Simulation summary

ordered Sc0.25Ga0.25Al0.5N in Cmmm by B1WC => calculated bandgap 3.39 eV